ordered In2STe1.5Se0.5 (P1, triclinic), (010) plane strained biaxially by -2% | PBEsol | frequency of the lowest Γ-point optical mode (negative values denote imaginary frequencies) 30.19 cm⁻¹
Lu3Zn2Ga (P4/mmm) | PET-OMat-S (machine-learned potential) | bulk elastic modulus 65 GPa
Ta2V3 intermetallic (Fmmm, orthorhombic), external pressure of 12 GPa | r²SCAN+SOC | DOS near E_F (about ±0.2 eV) 1.224 states/eV per atom
nickel monoboride (P6_3/mmc, hexagonal) | revTPSS | calculated E_gap 0.00 eV; vs measured: NiB (Cmcm): band gap 0 eV (metallic, no gap)